Computed values

Ir2Cu2Ni (R-3m) by r²SCAN => volume 12.7 Å³/atom
IrLaSiN (P4/nmm, tetragonal) by HSEsol => volume 16.1 Å³/atom